Calculated properties

B3PW91 run on Hf2Zr2Se7Te (#6), +1.5% [100] uniaxial strain finished: calculated band gap = 0.88 eV
r2SCAN meta-GGA run on Ti4CoCu8Al3 (P4/mmm), -1.6% biaxial strain in the (001) plane (remark: doubtful) finished: average volume per atom = 13.2 A^3/atom
GGA-PBEsol run on Co2Pt3Ni2 (#107), +1.2% [110] uniaxial strain finished: magnetic moment = 0.84 μ_B/atom
HSE06 hybrid DFT run on Hf4SnS8Te2 (#156) finished: calculated band gap = 0.00 eV
rVV10 run on SnVS4 (#164) (remark: without LO-TO splitting) finished: highest optical phonon frequency at Γ = 356 cm⁻¹
mBEEF run on Ba2CaB6O12 (#148) finished: CBM effective mass = 0.59 m_e
r2SCAN meta-GGA run on Ca3Ag3SbP2 (P-6) finished: ΔHf = -0.82 eV atom⁻¹
DFT-LDA run on HgFe (P4/mmm) (remark: not the ground state) finished: density of states within about 0.4 eV of the Fermi energy = 1.720 states/eV per atom, largest on-site spin moment = 2.719 μB
DFT-LDA run on SnTiH6 (#225) finished: ΔHf = 0.23 eV atom⁻¹
PET-OMAD-S (machine-learned potential) run on W5Ta (P4/mmm), +2% biaxial strain in the (001) plane finished: strain energy per atom = 15.80 meV atom⁻¹, average in-plane normal stress (+ tensile, − compressive) = 7.866 GPa
DFT-LDA run on HfNbF6 (#225), (111) biaxial strain, ε = -0.5% finished: calculated band gap = 0.00 eV
MACE-MPA-0 (machine-learned potential) run on InAl3N3Sb (#8) finished: ΔHf = -0.69 eV atom⁻¹
mBEEF run on Sc4As2SbSe (P2/m), +3.6% biaxial strain in the (001) plane, other dimensions held finished: density of states within about 0.2 eV of the Fermi energy = 0.324 states/eV per atom
PET-OMat-S (machine-learned potential) run on La3LuCo4Sn2 (#38) finished: average volume per atom = 21.6 A^3/atom
TASK run on HfOI2 (#160) finished: optical absorption threshold at 10 per micron = 3.476 eV, reflectance (589 nm) = 20.25 %, real refractive index (589 nm) = 2.620, absorption index k at 589 nm = 0.190, real refractive index (193 nm) = 2.176, absorption index k at 193 nm = 1.264
r2SCAN+SOC run on PtPd2Au (P4/mmm), +2% biaxial strain in the (001) plane (remark: doubtful) finished: strain energy per atom = 4.793 meV atom⁻¹